DFT results

Q: What does ωB97M-V//r2SCAN+rVV10 with a CCSD(T) cluster correction give for the reaction O-H* + SiCl4 → O-SiCl3* + HCl (first ligand exchange) on amorphous SiO2 with 4.1×10¹⁴ OH/cm² (1.45 nm² cell) (remark: not checked against measurements; one patch of a glass that a learned potential made)?
A: The adsorption energy before reaction (negative if bound) is -0.64 eV, the reaction energy (from the separated reactants to the separated products) is -0.43 eV, the reaction energy (from the separated reactants to the adsorbed products, before desorption) is -0.72 eV and the desorption energy of the gaseous product is 0.29 eV.

Q: What does r2SCAN+rVV10 give for the reaction SiCl4(g) → SiCl3* + Cl* (dissociative adsorption) at the two atoms of one dimer (bare Si and bare Si) on otherwise H-terminated Si(001)-(2×1) (2.36 nm² cell) (remark: not checked against measurements)?
A: The adsorption energy before reaction (negative if bound) is -0.37 eV and the reaction energy (from the separated reactants to the product) is -2.60 eV.